First-principles data

## HgMg2ZnSeTe3 [Amm2]
MACE-MPA-0 (machine-learned potential) results
formation energy: -0.6 eV/atom

## intermetallic Sr2CaCu [P4mm]
DFT (r2SCAN) results
electron-phonon resistivity at 300 K: 22 μΩ cm